Q: What does HSE06 give for a C1 Hf2 N1(100) slab (No. 129) (film 8.0 angstroms in thickness) (remark: doubtful: it includes the strain energy of another functional's geometry)?
A: The γ_surf is 3.53 J m⁻².

Q: What does r²SCAN give for a Br6 Cr1 Cs2 Li1(10-10) slab (No. 164) (film 6.4 angstroms in thickness)?
A: The largest on-site spin moment is 3.037 μB.

Task: estimate the PBEsol+D3(BJ) result for Ge3 Mg1 O12 Zn5 (No. 1) (remark: doubtful: it includes the strain energy of another functional's geometry).
Answer: formation energy per atom -1.67 eV per atom

Task: estimate the r²SCANh result for Cu substituting for V in scheelite-type ScVO4 (I41/a) (1 in 10).
Answer: net μ_spin per cell 4 μB and largest on-site spin moment 0.997 μB

Task: estimate the HSE06 result for Ca2 La1 Ni1 (No. 99).
Answer: density of states within about 0.2 eV of the Fermi energy 0.590 states/eV per atom and mean carrier speed at the Fermi energy 4.487 10⁵ m/s

Task: estimate the PBEsol result for In1 Mg1 Pd1 Zr1 (No. 216).
Answer: density of states within about 0.4 eV of the Fermi energy 0.414 states/eV per atom

Task: estimate the r²SCAN result for Ge3 Hf3 Ti2 (No. 193).
Answer: length of lattice vector a 7.805 Å and length of lattice vector c 5.333 Å

Q: What does SOGGA give for the (101) surface of CaCu4Zn2 (I4/mmm) (7.8 Å film) (remark: doubtful: it includes the strain energy of another functional's geometry)?
A: The γ_surf is 1.53 J m⁻².

Q: What does r²SCAN give for a neutral Se interstitial in In5 Mg1 Se8 (No. 119) (28-site supercell)?
A: The maximum host-atom displacement is 1.825 Å.

Q: What does mBEEF give for a neutral vacant Se site (next to 1 In and 2 Sb) in a sheet of In1 Sb1 Se3 (20-site supercell)?
A: The E_vac − E_CBM is 4.92 eV.

Task: estimate the r²SCAN+SOC result for S incorporated on the Se sublattice in Sb3 Sc4 Se1 (No. 25) (1 of 4 replaced) (remark: doubtful: it includes the strain energy of another functional's geometry).
Answer: substitution energy -0.12 eV

Task: estimate the PBEsol+DMFT result for Co1 Rh2 W1 (No. 40).
Answer: maximum long-time d-shell magnetic moment in the paramagnetic phase 0.348 μB, largest instantaneous d-electron local moment 1.510 μB and quasiparticle mass enhancement 1.394

Q: What does WC give for a Ba2 O4 Sc1(100) slab (No. 139) (film 10.3 angstroms in thickness)?
A: The work function is 4.07 eV.

Q: What does HSE06 give for a neutral In-on-W antisite defect in In3 Ti4 W1 (No. 123) (32-site supercell)?
A: The density of states within about 0.4 eV of the Fermi energy is 0.481 states/eV per atom.

Q: What does vdW-DF3-opt2 give for Al3 Ru6 Ta2 Ti1 (No. 164)?
A: The density of states within about 0.4 eV of the Fermi energy is 0.503 states/eV per atom.

Task: estimate the HSE06+BSE result for As1 Mg1 Se3 (No. 148).
Answer: ground-state direct-exciton binding energy 0.320 eV

Task: estimate the PBEsol result for Ag substituting for Bi (next to 1 Bi and 3 Pd) in PtPd3Bi8 (R-3) (1 in 16).
Answer: substitution energy 1.13 eV

Q: What does LDA give for TiZrCoSi2 (F222)?
A: The magnetic moment per atom is 0.14 Bohr magnetons per atom.

Q: What does r²SCAN+SOC give for Ag3 Al5 Cu2 (No. 8)?
A: The density of states within about 0.4 eV of the Fermi energy is 0.248 states/eV per atom.

Task: estimate the r²SCAN result for O incorporated on the N sublattice (next to 1 Nb, 3 Ta and 2 V) in N4 Nb1 Ta2 V1 (No. 25) (1 of 16 replaced).
Answer: length of lattice vector a 2.905 Å, cell parameter along the b axis 5.656 Å, length of lattice vector c 5.018 Å, average bond length at the dopant site (6 nearest neighbors) 2.217 Å and volumetric strain based on volume per atom 0.154 %

Q: What does HISS give for S incorporated on the O sublattice (site 2 of 3) in Cu3 O5 Sr2 (No. 65) (1 of 20 replaced)?
A: The density of states within about 0.4 eV of the Fermi energy is 0.110 states/eV per atom.

Q: What does r²SCAN give for In2 S1 Si1 (No. 115)?
A: The Voigt–Reuss–Hill shear modulus is 26.48 GPa, the isotropic Young's modulus in the Voigt–Reuss–Hill (VRH) scheme is 68.41 GPa, the C11 is 101.9 GPa, the C12 is 29.03 GPa, the C13 is 43.33 GPa and the C33 is 64.24 GPa.

Task: estimate the optB86b-vdW result for a Ge1 S1 Y1(101) slab (No. 129) (film 10.3 angstroms in thickness) (remark: doubtful).
Answer: density of states within about 0.2 eV of the Fermi energy 0.226 states/eV per atom

Task: estimate the MVS result for BaFe2Se4 (I4/m) (remark: not the ground state; doubtful).
Answer: density of states within about 0.2 eV of the Fermi energy 0.803 states/eV per atom

Task: estimate the r²SCAN result for a neutral Pt-on-Ni antisite defect (site 1 of 3) in Ni3 O6 Pt1 (No. 146) (relative to the pure elements, supercell of 40 atoms).
Answer: E_f 1.50 eV

Task: estimate the LDA result for an Al1 Ba1 Si2 Zn1(100) slab (No. 119) (film 4.4 angstroms in thickness).
Answer: work function 3.50 eV

Task: estimate the PBEsol result for Si substituting for As (site 2 of 3) in La2VRh3As4 (C222) (1 in 12) (remark: doubtful: it relaxed to a cell whose proportions differ from the given one's by over 8%).
Answer: density of states within about 0.4 eV of the Fermi energy 0.569 states/eV per atom, spin polarisation of the electronic states near the Fermi level 15.77 %, net μ_spin per cell 4.796 μB and largest on-site spin moment 1.514 μB

Task: estimate the PBEsol result for a double perovskite Sr2CeIrO6(010) slab (film 5.8 angstroms in thickness).
Answer: γ_surf 1.18 J m⁻²

Q: What does PBEsol give for As incorporated on the Se sublattice (site 1 of 2) in Hg3 Se4 Tl2 (No. 15) (1 of 16 replaced)?
A: The substitution energy is 1.33 eV.

Q: What does r²SCAN give for Ag1 Mg7 Si4 (No. 8) (intermediate pair)?
A: The length of lattice vector a is 13.94 Å, the cell parameter along the b axis is 8.277 Å, the length of lattice vector c is 10.54 Å and the minimum distance between the two silver atoms is 2.969 Å.

Q: What does WC give for a neutral Sr vacancy in SrZrN2 (R-3m) (52-atom cell)?
A: The theoretical width of the largest electronic gap close to E_F is 0.571 eV and the theoretical energy of the lowest unoccupied state relative to the highest occupied state is 0.000 eV.

Q: What does HSE06 give for a neutral La-on-Sc antisite in La2ScZrAs4 (P2/m) (32-atom cell, from the pure elements) (remark: doubtful: it includes the strain energy of another functional's geometry)?
A: The E_f is 0.01 eV.